formula, symmetry, system, method, remark, "mean initial-state Se 3d binding energy shift of 2 atoms at 4.1 Å from the defect centre, relative to the pristine crystal [eV]", "mean initial-state W 4f binding energy shift of 2 atoms at 4.2 Å from the defect centre, relative to the pristine crystal [eV]", "mean initial-state Se 3d binding energy shift of 2 atoms at 4.2 Å from the defect centre, relative to the pristine crystal [eV]"
2H-WSe2, P63/mmc, "Re on W's site next to a vacancy of Se, 2H polytype, at the measured lattice, charge -1", r²SCAN, "such values missed their lab check, which had only other elements", -0.48, -0.31, -0.41